Calculated properties

compound, space group, case, functional, surface energy per unit area [J m⁻²]
tetragonal LaNiAs2, P4/nmm, "(1 0 0) surface, 9.9 Å thin film", PET-OMat-S (machine-learned potential), 0.83
orthorhombic Nb2CN, Imm2, "(1 0 0) surface, 7.4 Å thin film", PET-OMAD-S (machine-learned potential), 2.82